DFT results

orthorhombic W$_6$Ta [Fmmm] | SevenNet-l3i5 (machine-learned potential) | volume: 16.4 Å³ per atom
rhombohedral CsAsF$_6$ [R-3] | r2SCAN | volume: 17.0 Å³ per atom
TiBiO3 [Pm-3m] | PBE | bulk modulus: 176 GPa
rhombohedral HfMgO$_3$ [R3m] | PBE (remark: doubtful) | mean distance from the Hf site to its 3 nearest neighbours: 1.995 Å
trigonal ZnMnAsF [P3m1], pressurized to 6 GPa | PBEsol | lattice constant a: 4.149 Å | lattice constant c: 4.668 Å | density: 5.112 g/cm³ | mean distance to the nearest neighbour: 2.332 Å | mean distance from the Mn site to its 5 nearest neighbours: 2.371 Å
cubic SnMg$_2$ | PBEsol | lowest optical phonon at the zone centre (negative if imaginary): 192.4 cm⁻¹
monoclinic Sn$_2$NiCuAg$_4$ [Pm], (010)-plane biaxial strain: -1.2% | PET-OMat-S (machine-learned potential) | energy relative to the unstrained cell: 1.360 meV/atom | mean in-plane stress, positive in tension: -1.043 GPa
cubic Al$_4$ZnMgTe$_8$ [F-43m] | PBEsol | density: 5.198 g/cm³ | mean distance to the nearest neighbour: 2.724 Å | lattice constant a: 11.59 Å | mean distance from the Te site to its 4 nearest neighbours: 2.768 Å